Computed values

In$_{2}$Sc$_{2}$YN$_{5}$ (R$\bar{3}$m, rhombohedral), (0001) in-plane biaxial strain of -0.8% | PET-OMAD-S (machine-learned potential) | E(ε) − E(0): 1.991 meV atom⁻¹ | average in-plane normal stress (+ tensile, − compressive): -3.264 GPa
CuPdLa$_{2}$Sb$_{4}$ (P$\bar{4}$m2, tetragonal), (001) plane strained biaxially by +3%, remaining dimensions unchanged | PET-MAD-S 1.6 (machine-learned potential) | E(ε) − E(0): 18.81 meV atom⁻¹ | average in-plane normal stress (+ tensile, − compressive): 3.708 GPa